DFT results

At the r2SCAN+rVV10 level, 1T-HfSe2 in P-3m1 (+1.5% shear strain between [11-20] and [0001]) (remark: without LO-TO splitting) shows a top optical phonon of 222 cm-1.
At the PBE+D3 level, MgHgZn₂Te₄ in No. 115 (-2.25% [100] uniaxial strain) shows a hole mass (harmonic mean over directions) of 0.189 m_e, an energy relative to the unstrained cell of 2.362 meV/atom and a uniaxial stress, positive in tension of -1.056 GPa.